Simulation summary

Cl5KSn2 in I4/mcm, (001) slab, top layer a half-occupied layer of Sn2Cl, then 2 Cl
functional: r²SCAN+rVV10
calculated Eg(surface): 3.16 eV

B2 barium telluride, (110) slab, top layer BaTe, then BaTe
functional: r²SCAN+rVV10
calculated Eg(surface): 0.83 eV

BaO5Sr4 in C2/m, (010) slab, top layer BaO5Sr4, then BaO5Sr4
functional: r2SCAN meta-GGA
calculated Eg(surface): 2.17 eV

Cl18Nb6Tl2V in R-3, (01-12) slab, top layer Tl, then Cl
functional: r²SCAN+U
calculated Eg(surface): 0.92 eV

C4H14F2N2O10P2U2 in P-1, (10-2) slab, top layer OF, then 2 H
functional: r²SCAN+rVV10
calculated Eg(surface): 2.41 eV

Cs3F6Y in I4/mmm, (112) slab, top layer F, then 2 F
functional: r2SCAN meta-GGA
calculated Eg(surface): 5.70 eV

beta-zinc oxalate, (001) slab, top layer O, then O and C
functional: r2SCAN meta-GGA
calculated Eg(surface): 3.63 eV

Nowotny–Juza lithium zinc nitride, (110) slab, top layer LiZnN, then LiZnN
functional: r2SCAN meta-GGA
calculated Eg(surface): 1.05 eV

monoclinic silver thiocyanate, (11-1) slab, top layer S, then AgC
functional: r2SCAN meta-GGA
calculated Eg(surface): 2.69 eV

rhombohedral chromium(III) sulfide in R-3, (0001) slab, top layer a half-occupied layer of Cr, then 3 S
functional: r2SCAN meta-GGA
calculated Eg(surface): 0.22 eV

wurtzite CdSe in P63mc, (21-30) surface, ending in CdSe over CdSe
functional: r²SCAN+rVV10
calculated Eg(surface): 1.09 eV

CaAg2(CO3)2 in R-3, (01-18) surface, ending in O over AgO
functional: r2SCAN meta-GGA
calculated Eg(surface): 1.65 eV

perovskite YGaO3 in Pnma, (001) surface, ending in O over 2 O and Y
functional: r2SCAN meta-GGA
calculated Eg(surface): 3.15 eV

InO3Sc in R-3, (0001) slab, top layer In, then 3 O
functional: r2SCAN meta-GGA
calculated Eg(surface): 3.60 eV

BiInSe5Sr2 in Cmc21, (100) slab, top layer BiInSe5Sr2, then BiInSe5Sr2
functional: r²SCAN+rVV10
calculated Eg(surface): 1.46 eV

ZnO2 (zinc peroxide) in Pa-3, (100) slab, top layer O, then Zn
functional: r2SCAN meta-GGA
calculated Eg(surface): 2.65 eV

MgO2Zn in Pna21, (010) slab, top layer MgO2Zn, then MgO2Zn, pattern: 2 of 2 that end so
functional: r2SCAN meta-GGA
calculated Eg(surface): 2.53 eV

Zn2SnSiAs4 in I-42m, (101) surface, ending in half a plane of Sn over As
functional: r2SCAN meta-GGA
calculated Eg(surface): 0.38 eV

BiSb7Te12 in C2/m, (001) slab, top layer 8 Te, then BiSb7
functional: r²SCAN+rVV10
calculated Eg(surface): 0.32 eV

YGaF6 in Fm-3m, (100) surface, ending in F over YGaF4
functional: r2SCAN meta-GGA
calculated Eg(surface): 5.87 eV

C10H15CaNO9P2 in P-1, (010) slab, top layer 2 H (out of 3 H), then O, H, H (out of 3 H), H2O2, H, C2H and C4HO4
functional: r²SCAN+rVV10
calculated Eg(surface): 3.32 eV

MnSe2O5 in C2/c, (001) surface, ending in Se over O
functional: r²SCAN+U
calculated Eg(surface): 2.76 eV

AgGaSTe in Cc, (010) slab, top layer Ag, then Te
functional: r²SCAN+rVV10
calculated Eg(surface): 1.09 eV

AsBePSn in Cc, (010) slab, top layer P, then Be
functional: r2SCAN meta-GGA
calculated Eg(surface): 0.61 eV

Ag2MgGeS4 in I-4, (110) surface, ending in half a plane of AgMg over S
functional: r2SCAN meta-GGA
calculated Eg(surface): 1.74 eV

Ba3Fe2O5Te in P4/mmm, (001) slab, top layer a half-occupied layer of Te, then Ba
functional: r2SCAN meta-GGA
calculated Eg(surface): 0.52 eV

C3H5LiO4 in P21/c, (010) slab, top layer H, then O
functional: r²SCAN+rVV10
calculated Eg(surface): 5.06 eV

Ca5SSe4 in Immm, (001) slab, top layer a half-occupied layer of CaS, then CaSe
functional: r²SCAN+rVV10
calculated Eg(surface): 2.46 eV

F6MnNb in Fm-3m, (100) slab, top layer F, then MnNbF4
functional: r²SCAN+U
calculated Eg(surface): 0.68 eV

Li3PS4 (lithium thiophosphate) in Pmn21, (110) slab, top layer Li, then S, Li and S
functional: r2SCAN meta-GGA
calculated Eg(surface): 3.17 eV

InAsO4·H2O in P-1, (010) surface, ending in O over H
functional: r2SCAN meta-GGA
calculated Eg(surface): 3.17 eV

B2CoO6Sr2 in C2/m, (11-2) slab, top layer O, then O and Sr
functional: r²SCAN+U
calculated Eg(surface): 3.41 eV